{"compound": "the reaction (CH3)3CNH2* → (CH3)3CNH* + H* on Si-terminated Mo3Si(110)", "method": "RPBE//rev-vdW-DF2", "activation barrier from the adsorbed reactant [eV]": 1.37, "energy of the transition state relative to the gas-phase reactant [eV]": 1.07}
{"compound": "splitting of surface-bound SiHF2 into surface-bound SiHF and one fluorine adatom on the molybdenum/silicon-terminated (110) face of tetragonal MoSi2", "method": "rev-vdW-DF2", "remark": "this method missed its lab check", "activation barrier from the adsorbed reactant [eV]": 0.71}
{"compound": "the reaction CH3CHNCH3* → CH3CNCH3* + H* on Si-terminated IrSi(011) (axes b < a < c)", "method": "optB88-vdW//rev-vdW-DF2", "remark": "the same calculation in rev-vdW-DF2 missed its lab check", "activation barrier from the adsorbed reactant [eV]": 0.45, "energy of the transition state relative to the gas-phase reactant [eV]": -1.25}
{"compound": "decomposition of CH3CH2CH2* to CH3CH2CH* and H* on the Sc/Si-terminated (010) surface of ScSi indexed with c < a < b", "method": "RPBE//rev-vdW-DF2", "remark": "the program warned about an electronic state", "activation barrier from the adsorbed reactant [eV]": 1.76}
{"compound": "surface reaction CH3O_ads → CH3_ads + O_ads on single-crystal W(110)", "method": "optB88-vdW//rev-vdW-DF2", "remark": "the same calculation in rev-vdW-DF2 missed its lab check", "activation barrier from the adsorbed reactant [eV]": 1.11}
{"compound": "reaction Ir(EtCp)(chd)* → Ir(cyclo[CH2CHCHCHCHCH])(EtCp)* + H* on Ir(111) precovered with 7.4 O per nm²", "system": "1.61 nm² cell, chd: 1,3-cyclohexadiene", "method": "r²SCAN+rVV10//rev-vdW-DF2", "remark": "the same calculation in rev-vdW-DF2 missed its lab check on clean surfaces' barriers; includes a transfer of charge that depends on the cell, and is probably overstated; an adsorbed state may be short-lived", "activation barrier from the adsorbed reactant [eV]": 0.39}
{"compound": "reaction Rh(acac)(cod)* → Rh(acac)* + cod* on Rh(211) precovered with 11.2 H per nm²", "system": "1.78 nm² cell, acac: acetylacetonate, cod: 1,5-cyclooctadiene", "method": "rev-vdW-DF2", "remark": "this method missed its lab check on clean surfaces' barriers; a lower path may have been missed; only an estimate, as no saddle converged", "activation barrier from the adsorbed reactant [eV]": 0.76, "energy of the transition state relative to the gas-phase reactant [eV]": -1.29}
{"compound": "surface reaction BCl2_ads → BCl_ads + Cl_ads on single-crystal Ni(111)", "method": "rev-vdW-DF2", "remark": "this method missed its lab check", "activation barrier from the adsorbed reactant [eV]": 0.09}
{"compound": "CCHCHCHC(ads) → CCHCHCC(ads) + H(ads) on IrAl(110) with mixed Al/Ir termination", "method": "RPBE//rev-vdW-DF2", "activation barrier from the adsorbed reactant [eV]": 2.13}
{"compound": "RuO(OH)* fragmentation step giving RuO* + OH* on an Ru(10-15) slab", "method": "RPBE//rev-vdW-DF2", "remark": "the barrier may be too low, as DFT didn't follow the whole path", "activation barrier from the adsorbed reactant [eV]": 0.28}
{"compound": "splitting of chemisorbed SiH2CH3 into adsorbed SiHCH3 and a hydrogen adatom on Si-terminated WSi2(112) with the tetragonal structure", "method": "optB88-vdW//rev-vdW-DF2", "remark": "the same calculation in rev-vdW-DF2 missed its lab check; the saddle has no imaginary mode on a rigid slab", "activation barrier from the adsorbed reactant [eV]": 0.35}
{"compound": "the reaction N2H4* → 2 NH2* on Mo(110) precovered with 10.7 O per nm²", "system": "1.12 nm² cell", "method": "optB88-vdW//rev-vdW-DF2", "remark": "the same calculation in rev-vdW-DF2 missed its lab check on clean surfaces' barriers; the layer has a lower arrangement that the search missed", "activation barrier from the adsorbed reactant [eV]": 0.85, "reverse activation barrier from the separately adsorbed products [eV]": 3.14, "energy of the transition state less that on the clean surface, both relative to the gas [eV]": 0.36}
{"compound": "the reaction SiF3N(CH3)2* → SiF2N(CH3)2* + F* on Ni-terminated δ-Ni2Si(100) (axes b < a < c)", "method": "RPBE//rev-vdW-DF2", "activation barrier from the adsorbed reactant [eV]": 1.19, "energy of the transition state relative to the gas-phase reactant [eV]": 1.17}
{"compound": "elementary step AlBrCl2* + * → AlCl2* + Br* on Al3Ti(110) with Al termination", "method": "optB88-vdW//rev-vdW-DF2", "remark": "the same calculation in rev-vdW-DF2 missed its lab check", "activation barrier from the adsorbed reactant [eV]": 0.17, "energy of the transition state relative to the gas-phase reactant [eV]": -1.93}
{"compound": "the reaction CF3C(O)CC(O)O* → CF3C(O)CCO* + O* on Cu(111)", "method": "r²SCAN+rVV10//rev-vdW-DF2", "remark": "the same calculation in rev-vdW-DF2 missed its lab check", "activation barrier from the adsorbed reactant [eV]": 0.66}
{"compound": "AlHI(ads) → AlH(ads) + I(ads) on NiAl(110) with mixed Al/Ni termination", "method": "r²SCAN+rVV10//rev-vdW-DF2", "remark": "the same calculation in rev-vdW-DF2 missed its lab check", "activation barrier from the adsorbed reactant [eV]": 0.31}
{"compound": "CH2NC(ads) → CHNC(ads) + H(ads) on CoSi(100) with mixed Co/Si termination", "method": "r²SCAN+rVV10//rev-vdW-DF2", "remark": "the same calculation in rev-vdW-DF2 missed its lab check; the slab's lower magnetic state isn't used", "activation barrier from the adsorbed reactant [eV]": 0.43}
{"compound": "SiCl2I2(ads) → SiCl2I(ads) + I(ads) on NiSi(111) with mixed Ni/Si termination", "method": "rev-vdW-DF2", "remark": "this method missed its lab check", "activation barrier from the adsorbed reactant [eV]": 0.09, "energy of the transition state relative to the gas-phase reactant [eV]": -0.58}
{"compound": "dissociation of adsorbed SiH2Cl2 into adsorbed SiH2Cl and adsorbed Cl on the Si-terminated (021) surface of C49-TiSi2 (indexed with a < c < b)", "method": "r²SCAN+rVV10//rev-vdW-DF2", "remark": "the same calculation in rev-vdW-DF2 missed its lab check; DFT didn't follow the whole path", "activation barrier from the adsorbed reactant [eV]": 0.41, "energy of the transition state relative to the gas-phase reactant [eV]": 0.08}
{"compound": "the reaction H2* → 2 H* on Al-terminated θ-CuAl2(001) precovered with 15.7 Al per nm²", "system": "1.46 nm² cell", "method": "optB88-vdW//rev-vdW-DF2", "remark": "the same calculation in rev-vdW-DF2 missed its lab check on clean surfaces' barriers; a stray imaginary mode, so a lower structure may lie near; the surface itself rearranges", "activation barrier from the adsorbed reactant [eV]": 0.78}
{"compound": "Mo(HF)NF2* → MoNF2* + HF* on the Mo/N-terminated β-Mo2N(001) surface", "method": "r²SCAN+rVV10//rev-vdW-DF2", "remark": "the same calculation in rev-vdW-DF2 missed its lab check", "activation barrier from the adsorbed reactant [eV]": 0.36}
{"compound": "reaction cyclo[CH(SiCl3)CHCHCHCH]* → cyclo[CH(SiCl2)CHCHCHCH]* + Cl* on Si-terminated CoSi2(111)", "method": "rev-vdW-DF2", "remark": "this method missed its lab check", "activation barrier from the adsorbed reactant [eV]": 1.21, "energy of the transition state relative to the gas-phase reactant [eV]": 0.44}
{"compound": "elementary step CH3CH(CH2)CH3* + * → CH3C(CH2)CH3* + H* on RuAl(100) with Al termination", "method": "r²SCAN+rVV10//rev-vdW-DF2", "remark": "the same calculation in rev-vdW-DF2 missed its lab check", "activation barrier from the adsorbed reactant [eV]": 1.00}
{"compound": "reaction Hf(N(CH3)2)2(NH)* → Hf(N(CH3)2)(NH)* + N(CH3)2* on Hf/N-terminated HfN(100)", "method": "r²SCAN+rVV10//rev-vdW-DF2", "remark": "the same calculation in rev-vdW-DF2 missed its lab check; the program warned about an electronic state", "activation barrier from the adsorbed reactant [eV]": 1.56}
{"compound": "Al(N(CH3)2)3* decomposition to Al(N(CH3)2)2* and N(CH3)2* on the Al/Co-terminated (110) surface of CoAl", "method": "optB88-vdW//rev-vdW-DF2", "remark": "the same calculation in rev-vdW-DF2 missed its lab check; the program warned about an electronic state; the barrier may be far too high, as the path may not begin at the reactant's lowest pose", "activation barrier from the adsorbed reactant [eV]": 0.60, "energy of the transition state relative to the gas-phase reactant [eV]": -2.07}
{"compound": "AlBrI3(ads) → AlBrI2(ads) + I(ads) on Al3Sc(111) with mixed Al/Sc termination", "method": "optB88-vdW//rev-vdW-DF2", "remark": "the same calculation in rev-vdW-DF2 missed its lab check", "activation barrier from the adsorbed reactant [eV]": 0.24}
{"compound": "elementary step CH2CCH* + * → CHCCH* + H* on TaSi2(10-12) with Si termination", "method": "r²SCAN+rVV10//rev-vdW-DF2", "remark": "the same calculation in rev-vdW-DF2 missed its lab check; the surface itself rearranges", "activation barrier from the adsorbed reactant [eV]": 0.89}
{"compound": "the reaction HI* → H* + I* on N/Ti-terminated TiN(100)", "method": "r²SCAN+rVV10//rev-vdW-DF2", "remark": "the same calculation in rev-vdW-DF2 missed its lab check; the saddle is mainly another motion than the bond's breaking", "activation barrier from the adsorbed reactant [eV]": 0.02, "energy of the transition state relative to the gas-phase reactant [eV]": -0.41}
{"compound": "cleavage of one Al–F bond in adsorbed Al(CH3CH(CH2)CH3)F2 to give adsorbed Al(CH3CH(CH2)CH3)F and F on Al-terminated Al3Ta(110)", "method": "optB88-vdW//rev-vdW-DF2", "remark": "the same calculation in rev-vdW-DF2 missed its lab check", "activation barrier from the adsorbed reactant [eV]": 0.76, "energy of the transition state relative to the gas-phase reactant [eV]": -1.54}